## free-standing (010) slab of polar orthorhombic (Pca21) HfO₂ with 6 cation layers, polar axis along c, 1 NH₃ adsorbed on each surface per 26 Å² cell
one-shot HSE06 on r²SCAN+rVV10 orbitals and geometries results
remark: not checked against measurements; sensitive to the arrangement of H; the k-mesh can miss a band edge
electron affinity (from the bulk band edge, mean of both faces): 0.27 eV